| compound | space group | functional | near-Fermi-level density of states (DOS, window half-width ≈ 0.4 eV) [states/eV per atom] |
|---|---|---|---|
| AlZr3C2 MAX phase | P6_3/mmc, No. 194 | DFT (LDA) | 0.313 |